Calculated properties

bare hexagonal La2O3(0001), recoil ejection of O from the surface, kick along the outward normal to the O atom, which has 3 O-La bonds to the surface and is outermost, 1.20 nm² cell at 0 K, one trajectory after a recoil of 10.56 eV by r²SCAN molecular dynamics => rise of the O (at 4.83 fs) 0.54 Å, rise of the O (at 9.97 fs) 1.07 Å, rise of the O (at 14.81 fs) 1.52 Å, rise of the O (at 21.71 fs) 2.05 Å, rise of the O (at 30.02 fs) 2.58 Å, rise of the O (at 37.79 fs) 3.03 Å